crystal	symmetry	case	functional	remark	result
L12 Co3V (311) surface	-	4.2 Å film	DFT (r2SCAN)	doubtful: this method may have relaxed the cell to another structure than the given one	surface energy σ 2.7 J m-2
LuYLa2O6	R3	-	DFT (LDA)	-	computed band gap Eg 3.7 eV
SrMg5Zn2	Immm	Ag substituting for Mg (10-fold site), 1 in 15	DFT (r2SCAN)	-	ΔE_sub -0.1 eV
Mo5WTiTa	P42/mmc	-	MACE-MPA-0 (machine-learned potential)	-	mean atomic volume 16 Å³/atom
Cr3Si-type NiV3	-	lead atom occupying a nickel lattice site (Pb_Ni), 1 in 8	PET-OMat-S (machine-learned potential)	-	ΔE_sub 2.3 eV
Nb2ZrHfSi2	I4mm	-	PET-OMAD-S (machine-learned potential)	without LO-TO splitting	maximum zone-center phonon frequency (no LO-TO splitting) 342 cm^-1
Mn3VTe8	R-3m	-	r2SCAN+rVV10	-	unit cell dimension a 7.641 Å; lattice parameter c 19.13 Å; density ρ 6.367 g/cm^3; average nearest-neighbor distance 2.704 Å; average interlayer spacing 6.378 Å
BiAgBaS3	P21/m	neutral antisite barium on the bismuth sublattice (Ba_Bi), 24-atom cell, from the pure elements	SevenNet-l3i5 (machine-learned potential)	-	formation energy E_f -2.8 eV
CuNpPO	P4/nmm	-	optPBE-vdW	doubtful: it includes the strain energy of another functional's geometry	formation energy per atom -1.6 eV per atom
La2Cu2O5	Pbam	(010) surface, 20.8 Å film	DFT (r2SCAN)	-	average nearest-neighbor distance 2.027 Å; vertical distance between the film's topmost and bottommost nuclei 19.98 Å; closest atom–atom distance 1.894 Å
Nb3Hf3B4	Amm2	-	DFT (PBEsol)	-	mean atomic volume 13 Å³/atom
Pt2SnS4Se2	P3m1	neutral sulfur vacancy (V_S) (site 2 of 4), 36-atom cell	vdW-DF-cx	doubtful: it relaxed to a cell whose proportions differ from the given one's by over 8%	computed electronic gap between occupied and empty levels 0.146 eV
sodium azide	R-3m	oxygen atom occupying a nitrogen lattice site (O_N) (4-fold site), 1 in 39	DFT (r2SCAN)	-	total magnetization of the cell 1 μ_B; largest single-site spin moment (m_max) 0.284 μ_B
Y6SbTe3S2	C2/m	neutral Te vacancy (site 1 of 2), 36-atom cell, from the pure elements	DFT (r2SCAN)	-	formation energy E_f 3.9 eV
Ga3In3P2Sb4	Cm	-	r2SCAN+SOC	-	density of states N(E) averaged over approximately EF ± 0.4 eV 0.081 states/eV per atom
PbCoO6At (11-20) surface	P312	5.2 Å film	DFT (r2SCAN)	-	electron affinity χ 5.5 eV
MoW	-	(100) film, about 8 Å thick, with Ta for the outermost Mo	DFT (LDA)	-	vacuum work function 4.4 eV
NaH2S2O4	C2	Se substituting for S (2-fold site), 1 in 8	hybrid DFT (HSE06)	-	ΔE_sub 0.2 eV
Zn6Hg4SeSTe8	Cm	-	DFT (PBEsol)	-	formation energy per atom -0.3 eV per atom
GeSeTe	Pmm2	sheet, 5 layers	r2SCAN+rVV10	-	computed band gap Eg 0.0 eV
Ni3CN	Cmcm	-	SevenNet-0 (machine-learned potential)	-	Debye temperature from elastic constants 265.8 K
MoSSe	Pnnm	sheet, 1 layer	DFT (LDA)	-	electron affinity χ 4.1 eV
Ga4Co5Mg (110) surface	P4/mmm	6.1 Å film	DFT (PBEsol)	-	average nearest-neighbor distance 2.416 Å; vertical distance between the film's topmost and bottommost nuclei 4.491 Å; closest atom–atom distance 2.294 Å
Al2InPd8	P-1	-	DFT (r2SCAN)	-	density of states N(E) averaged over approximately EF ± 0.4 eV 0.371 states/eV per atom